Crystal & Space group & System & Functional & Remark & Result \\
\hline
α-SnO & P4/nmm & Bi on Sn's site & DD-RSH-CAM + a hydrogenic model with r2SCAN's band mass & an unsure finite-size correction; spin-orbit coupling matters here, and is left out; the host's gap may be too wide; this method missed its lab check & transition level above valence band (+1/0) 0.49 eV; transition level below conduction band (+1/0) 0.01 eV \\
monoclinic HfO$_2$ & - & complex of a C-on-O substitution and a F-on-O substitution, lowest-energy configuration for each charge state & HSE06 & its two charges lie on unlike sites or axes; not checked against measurements & transition level above valence band (+2/-1) 2.74 eV; pressure coefficient of the transition level's height above the valence band (+2/-1) 9 meV/GPa; pressure coefficient of the transition level's depth below the conduction band (+2/-1) -9 meV/GPa \\